With PBEsol, we obtain for CoTe (P63/mmc) (remark: doubtful: the average over energy may be far from the value at the Fermi level itself, and can even change the other way) a density of states within about 0.4 eV of the Fermi level of 0.849 states/eV per atom.
With r2SCAN, we obtain for a B atom occupying a Si lattice site (B(Si)) (site 3 of 4) in monoclinic Sn2Si4C5Ge (Cm) (25% B substitution) (remark: doubtful) a density of states within about 0.4 eV of the Fermi level of 0.056 states/eV per atom.
Calculations on a neutral N monovacancy (V(N)) (site 1 of 2) in beta-ditantalum nitride (27-atom simulation cell) with LDA yield a density of states within about 0.4 eV of the Fermi level of 0.464 states/eV per atom.
With optB86b-vdW, we obtain for tetragonal CoPtNi (P4/nmm) a density of states within about 0.4 eV of the Fermi level of 1.290 states/eV per atom, a spin polarisation near the Fermi level of -52.01 % and a largest spin moment on one atom of 1.748 μB.
Calculations on a neutral Si vacancy (site 4 of 4) in ZrTiSi4 (Amm2) (30-atom cell) with r2SCAN+SOC yield a density of states within about 0.4 eV of the Fermi level of 0.281 states/eV per atom.
With PBE, we obtain for a Zn atom occupying a Li lattice site (Zn(Li)) in hexagonal LiPt2Sn (P63/mmc) (1 of 8 replaced) a density of states within about 0.4 eV of the Fermi level of 0.445 states/eV per atom.
With PBE, we obtain for P substituting for O (next to 1 Ir and 2 Pt) in IrPtO4 (P-421m) (1 in 16) a density of states within about 0.4 eV of the Fermi level of 0.529 states/eV per atom.
Calculations on a neutral N monovacancy (V(N)) (next to 4 Ti and 2 Zr) in tetragonal ZrTiN2 (P4/mmm) (biaxially strained by +1.5% in the (001) plane, cell of 32 atoms) with PBEsol yield a density of states within about 0.4 eV of the Fermi level of 0.411 states/eV per atom.
Calculations on a neutral N interstitial in Sc4Ir7Si6 (Im-3m) (34-atom cell) with r2SCAN yield a density of states within about 0.4 eV of the Fermi level of 0.361 states/eV per atom.
Calculations on a Ta atom occupying a Nb lattice site (Ta(Nb)) in cubic TiNbCo4 (F-43m) (1 of 4 replaced) with PBEsol yield a density of states within about 0.4 eV of the Fermi level of 1.436 states/eV per atom and a spin polarisation near the Fermi level of -7.42 %.
Calculations on a neutral In vacancy in In (Fm-3m) (27-atom cell) with PBE yield a density of states within about 0.4 eV of the Fermi level of 0.517 states/eV per atom.
Calculations on Zr substituting for Hf in HfTi2NbN4 (C2/m) (16.7% Zr) with PBEsol yield a density of states within about 0.4 eV of the Fermi level of 0.388 states/eV per atom.